Computed values

Task: estimate the PBEsol+DMFT result for L12 FePt3 (Pm-3m) (+3% uniaxial strain along [110], other dimensions held) (remark: not the ground state).
Answer: long-time d-shell moment in the paramagnet (maximum over sites) 2.956 Bohr magnetons and highest instantaneous on-site magnetic moment of the d electrons 3.085 Bohr magnetons

Q: What does PBEsol+DMFT give for vanadium monoboride (Pnma)?
A: The long-time d-shell moment in the paramagnet (maximum over sites) is 0.117 Bohr magnetons, the highest instantaneous on-site magnetic moment of the d electrons is 1.762 Bohr magnetons and the quasiparticle mass enhancement is 1.177.

Q: What does PBEsol+DMFT give for Fe2Pt3Ni (C2/m)?
A: The long-time d-shell moment in the paramagnet (maximum over sites) is 2.677 Bohr magnetons and the highest instantaneous on-site magnetic moment of the d electrons is 2.879 Bohr magnetons.

Task: estimate the PBEsol+DMFT result for AgNiIn2Bi2 (F222).
Answer: long-time d-shell moment in the paramagnet (maximum over sites) 0.077 Bohr magnetons, highest instantaneous on-site magnetic moment of the d electrons 0.974 Bohr magnetons and quasiparticle mass enhancement 1.166

Q: What does PBEsol+DMFT give for Ti2AlC (R-3m) (-1% biaxial strain in the (11-20) plane)?
A: The long-time d-shell moment in the paramagnet (maximum over sites) is 0.039 Bohr magnetons, the highest instantaneous on-site magnetic moment of the d electrons is 1.550 Bohr magnetons and the quasiparticle mass enhancement is 1.097.

Task: estimate the PBEsol+DMFT result for TbRu2B2 (I4/mmm).
Answer: long-time d-shell moment in the paramagnet (maximum over sites) 0.124 Bohr magnetons, highest instantaneous on-site magnetic moment of the d electrons 1.494 Bohr magnetons and quasiparticle mass enhancement 1.103

Task: estimate the PBEsol+DMFT result for RhIr3 (Cmmm).
Answer: long-time d-shell moment in the paramagnet (maximum over sites) 0.109 Bohr magnetons, highest instantaneous on-site magnetic moment of the d electrons 1.288 Bohr magnetons and quasiparticle mass enhancement 1.047

Task: estimate the PBEsol+DMFT result for LaRh2B2O (I4/mmm).
Answer: long-time d-shell moment in the paramagnet (maximum over sites) 0.029 Bohr magnetons, highest instantaneous on-site magnetic moment of the d electrons 1.242 Bohr magnetons and quasiparticle mass enhancement 1.025

Q: What does PBEsol+DMFT give for Cu8Co (I4/mmm) (on the lattice of Cu8Al)?
A: The long-time d-shell moment in the paramagnet (maximum over sites) is 1.328 Bohr magnetons, the highest instantaneous on-site magnetic moment of the d electrons is 1.711 Bohr magnetons and the quasiparticle mass enhancement is 3.510.

Q: What does PBEsol+DMFT give for Au2AgNiIn2 (C2)?
A: The long-time d-shell moment in the paramagnet (maximum over sites) is 0.138 Bohr magnetons, the highest instantaneous on-site magnetic moment of the d electrons is 0.988 Bohr magnetons and the quasiparticle mass enhancement is 1.350.

Task: estimate the PBEsol+DMFT result for Sr2Mn2OTe2F2 (I4/mmm) (-1.5% uniaxial strain along [110]).
Answer: long-time d-shell moment in the paramagnet (maximum over sites) 4.784 Bohr magnetons and highest instantaneous on-site magnetic moment of the d electrons 4.807 Bohr magnetons

Task: estimate the PBEsol+DMFT result for NbMoCN (R3m).
Answer: long-time d-shell moment in the paramagnet (maximum over sites) 0.125 Bohr magnetons, highest instantaneous on-site magnetic moment of the d electrons 1.737 Bohr magnetons and quasiparticle mass enhancement 1.124

Q: What does PBEsol+DMFT give for Cu2Sb-type MnAlGe (P4/nmm) (-1% uniaxial strain along [001])?
A: The long-time d-shell moment in the paramagnet (maximum over sites) is 2.073 Bohr magnetons and the highest instantaneous on-site magnetic moment of the d electrons is 2.658 Bohr magnetons.

Task: estimate the PBEsol+DMFT result for YNiHgGe2 (I-4m2).
Answer: long-time d-shell moment in the paramagnet (maximum over sites) 0.044 Bohr magnetons, highest instantaneous on-site magnetic moment of the d electrons 0.945 Bohr magnetons and quasiparticle mass enhancement 1.152

Task: estimate the PBEsol+DMFT result for Heusler MnIr2Al.
Answer: long-time d-shell moment in the paramagnet (maximum over sites) 3.690 Bohr magnetons and highest instantaneous on-site magnetic moment of the d electrons 3.837 Bohr magnetons

Q: What does PBEsol+DMFT give for CaMn2Sn2 (I4/mmm) (using the BaMn2Sn2 cell parameters)?
A: The long-time d-shell moment in the paramagnet (maximum over sites) is 3.597 Bohr magnetons and the highest instantaneous on-site magnetic moment of the d electrons is 3.716 Bohr magnetons.